Simulation summary

tetragonal Ta7Mo (space group P4/mmm) by EAM (force field) => bulk modulus 198 GPa